| Compound | Space group | System | Method | Result |
|---|---|---|---|---|
| TiN | - | +2% [001] uniaxial strain, lateral dimensions fixed | PBEsol | mean distance to the nearest neighbour 2.103 Å; shortest distance from Ti to its first shell of neighbours 2.103 Å; longest distance from Ti to its first shell of neighbours 2.145 Å |
| 51R-SiC | - | uniaxially strained by +1.5% along [0001] | PBEsol | energy relative to the unstrained cell 3.799 meV/atom; uniaxial stress, positive in tension 7.795 GPa |
| AlGa$_2$PAs$_2$ | P3m1 | +2.4% [0001] uniaxial strain, lateral dimensions fixed | PBE0@PBE | calculated smallest direct gap 2.033 eV |
| CuIr | P4/mmm | - | SevenNet-l3i5 (machine-learned potential) | elastic constant C44 77.50 GPa; Poisson's ratio (Hill average) 0.433; longitudinal speed of sound in a polycrystal 4.063 km/s; transverse speed of sound in a polycrystal 1.398 km/s; elastic Debye temperature 198.3 K |